compound  system  functional  remark  result
ethylene glycol adsorbed on bare Cu(111)  molecular adsorption, coverage 1.14 nm⁻²  vdW-DF2  the same calculation in r2SCAN+rVV10 missed its lab check  E_slab+ads − E_slab − E_ads,free -0.46 eV
CH2CHCCH/Mo(111)  -  r2SCAN+rVV10//rev-vdW-DF2  the same calculation in rev-vdW-DF2 missed its lab check  chemisorption or physisorption energy (negative if bound) -4.53 eV; E_f (vs. CH4(g), H2(g)) 3.10 eV
EtI adsorbed on Si(100)-(2×1), with one H on each dimer atom  coverage 0.85 per nm², intact  r2SCAN+rVV10 in VASP  not checked against measurements  E_slab+ads − E_slab − E_ads,free -0.30 eV
H2O adsorbed on the hydroxylated monoclinic ZrO2 (-111) surface (4.5 bridging OH/nm²)  molecular adsorption, coverage 0.75 nm⁻²  HSE06-D3//r2SCAN+rVV10  not checked against measurements; a bond of the surface opens  E_slab+ads − E_slab − E_ads,free -1.21 eV
CuCl on chlorine-covered, Al-terminated θ-CuAl2(001) (Cl coverage 8.2 nm⁻²)  in-plane cell area 1.46 nm²  optB88-vdW//rev-vdW-DF2  the same calculation in rev-vdW-DF2 missed its lab check on clean surfaces; the surface itself rearranges; an adsorbed state may be short-lived; it may split as it lands  chemisorption or physisorption energy (negative if bound) -1.74 eV; shift in adsorption energy vs. the clean surface (positive if weaker) 1.60 eV
C2H4 adsorbed on β-Si3N4(0001) with 6.0 OH and 6.0 NH per nm²  coverage 0.67 per nm², intact  ωB97M-V//r2SCAN+rVV10  not checked against measurements; the surface is metastable, as it has a lower form  E_slab+ads − E_slab − E_ads,free -0.30 eV
SiH4 on amorphous SiO2 with fluorine at 4.1 per nm²  molecular adsorption, coverage 0.69 nm⁻²  RPBE-D3//r2SCAN+rVV10  not checked against measurements; one small patch, and a learned potential made the glass; the surface is metastable, as it has a lower form  E_slab+ads − E_slab − E_ads,free -0.26 eV
pyridine adsorbed on chlorinated rutile TiO2(110), with 2.6 terminal Cl and 2.6 bridging Cl per nm²  coverage 0.87 per nm², intact  RPBE-D3//r2SCAN+rVV10  not checked against measurements; depends on the slab's thickness  E_slab+ads − E_slab − E_ads,free -1.34 eV
BH3 on unpassivated, bare Rh(111)  molecular adsorption, coverage 1.01 nm⁻²  vdW-DF2  the same calculation in r2SCAN+rVV10 missed its lab check; counts from the monomer, though the vapour can be largely dimers  E_slab+ads − E_slab − E_ads,free -1.51 eV
ZrCl4 adsorbed on Ru(0001)-(2×2)-O with 0.25 ML O in hcp hollows  molecular adsorption, coverage 0.99 nm⁻²  rev-vdW-DF2  not checked against measurements  E_slab+ads − E_slab − E_ads,free -2.43 eV
acetic acid adsorbed on fluorinated monoclinic HfO2(-111), with 18.3 F per nm²  molecular adsorption, coverage 0.76 nm⁻²  HSE06-D3//r2SCAN+rVV10  not checked against measurements; the surface is metastable, as it has a lower form; a bond of the surface opens  E_slab+ads − E_slab − E_ads,free -1.50 eV
CH3CHCH2/W(110)  -  r2SCAN+rVV10//rev-vdW-DF2  the same calculation in rev-vdW-DF2 missed its lab check  chemisorption or physisorption energy (negative if bound) -2.19 eV; E_f (vs. CH4(g), H2(g)) 0.98 eV
HBr adsorbed on the Si-terminated Mo3Si(110) surface  -  optB88-vdW//rev-vdW-DF2  the same calculation in rev-vdW-DF2 missed its lab check; some starts fell apart, so it may be short-lived  chemisorption or physisorption energy (negative if bound) -0.38 eV
Te(tBu)2 adsorbed on hydroxylated α-Al2O3(0001), with 15.3 bridging OH per nm²  molecular adsorption, coverage 0.73 nm⁻²  ωB97M-V//r2SCAN+rVV10  not checked against measurements  E_slab+ads − E_slab − E_ads,free -0.88 eV
GeH4 on the unhydroxylated, clean rutile SnO2(110) slab  molecular adsorption, coverage 0.78 nm⁻²  RPBE-D3//r2SCAN+rVV10  not checked against measurements; depends on the slab's thickness; at best metastable, as a reacted form is lower in r2SCAN+rVV10  E_slab+ads − E_slab − E_ads,free -0.46 eV
HCl adsorbate on a tetragonal MoSi2(112) slab with Si termination and a pre-existing Cl adlayer of 4.8 atoms nm⁻²  in-plane cell area 1.24 nm²  r2SCAN+rVV10//rev-vdW-DF2  the same calculation in rev-vdW-DF2 missed its lab check on clean surfaces  chemisorption or physisorption energy (negative if bound) -0.24 eV; shift in adsorption energy vs. the clean surface (positive if weaker) 0.05 eV
CH3NH2 adsorbed on the nitrogen-terminated (10-11) face of epsilon-phase TaN  -  rev-vdW-DF2  this method missed its lab check  chemisorption or physisorption energy (negative if bound) -1.88 eV; formation energy relative to CH4(g), NH3(g) and H2(g) -0.85 eV
CF4 adsorbed on bare C54-TiSi2(001)  coverage 0.64 per nm², intact  rev-vdW-DF2  not checked against measurements; the thin slab distorts; the surface is metastable, as it has a lower form  E_slab+ads − E_slab − E_ads,free -0.23 eV
acetic acid adsorbed on fluorinated β-Ga2O3(010), with 2.9 terminal F and 8.7 bridging F per nm²  molecular adsorption, coverage 0.73 nm⁻²  RPBE-D3//r2SCAN+rVV10  not checked against measurements; the surface is metastable, as it has a lower form  E_slab+ads − E_slab − E_ads,free -1.35 eV
AlMe3 adsorbed on bare AlN(10-10)  coverage 1.08 per nm², intact  ωB97M-V//r2SCAN+rVV10  not checked against measurements; counts from the monomer, though the vapour can be largely dimers; at best metastable, as a reacted form is lower in r2SCAN+rVV10  E_slab+ads − E_slab − E_ads,free -3.05 eV
SiMe2(NMe2)2 adsorbed on bare bixbyite Y2O3(111)  molecular adsorption, coverage 0.52 nm⁻²  ωB97M-V//r2SCAN+rVV10  not checked against measurements  E_slab+ads − E_slab − E_ads,free -1.76 eV
HNMe2 adsorbed on fluorinated wurtzite ZnO(10-10), with 11.9 F per nm²  coverage 0.75 per nm², intact  HSE06-D3//r2SCAN+rVV10  not checked against measurements; the surface is metastable, as it has a lower form; a bond of the surface opens  E_slab+ads − E_slab − E_ads,free -1.50 eV
SiCl4 adsorbed on Ge(111), with one H on each top Ge atom  coverage 0.80 per nm², intact  rev-vdW-DF2//r2SCAN+rVV10  not checked against measurements  E_slab+ads − E_slab − E_ads,free -0.26 eV
pyridine adsorbed on bare TiN(100)  coverage 0.86 per nm², intact  rev-vdW-DF2  the same calculation in r2SCAN+rVV10 missed its lab check  E_slab+ads − E_slab − E_ads,free -0.93 eV
CH3C(CH2)NCCH2 adsorbed on the Si-terminated NiSi2(111) surface  -  rev-vdW-DF2  this method missed its lab check  chemisorption or physisorption energy (negative if bound) -2.42 eV; formation energy relative to CH4(g), NH3(g) and H2(g) 5.07 eV
Al(CH3CH(CH2)CH3)2(Me-amd) on Al/Rh-terminated RhAl(110)  Me-amd: N,N'-dimethylacetamidinate  r2SCAN+rVV10//rev-vdW-DF2  the same calculation in rev-vdW-DF2 missed its lab check  chemisorption or physisorption energy (negative if bound) -2.35 eV; reaction energy to form it from solid aluminum and gaseous CH4, NH3 and H2 7.30 eV
pyridine adsorbed on hydroxylated bixbyite In2O3(111), with 3.4 bridging OH per nm²  molecular adsorption, coverage 0.56 nm⁻²  RPBE-D3//r2SCAN+rVV10  not checked against measurements  E_slab+ads − E_slab − E_ads,free -0.89 eV
Al(CH3)Br2 adsorbed on the Al-terminated Al3Ta(110) surface  -  optB88-vdW//rev-vdW-DF2  the same calculation in rev-vdW-DF2 missed its lab check  chemisorption or physisorption energy (negative if bound) -2.07 eV; reaction energy to form it from solid aluminum and gaseous HBr, CH4 and H2 -3.83 eV